Computed values

| formula | symmetry | theory | result |
|---|---|---|---|
| tetragonal Sc4AsSe3 | I4/mmm | r²SCAN | total magnetic moment per atom 0.00 μB/atom |
| orthorhombic RhBO3(100) slab | Pnma | r²SCAN | ΔE_ads(H2O) at a metal/metalloid cation site -1.80 eV; ΔE_ads(NH3) at a metal/metalloid cation site -2.21 eV; E_ads(H2O) − E_ads(NH3) on a metal or metalloid ion 0.41 eV |
| tetragonal magnesium zinc telluride MgZn2Te3 | I-4m2 | r2SCAN+rVV10 | D_calc 4.99 g cm⁻³; energy above the convex hull of competing phases 16 meV/atom; energy of cohesion 2.80 eV per atom |
| monoclinic La2SiC | P21/m | r²SCAN | shear modulus μ 27 GPa; modulus of elasticity 70 GPa |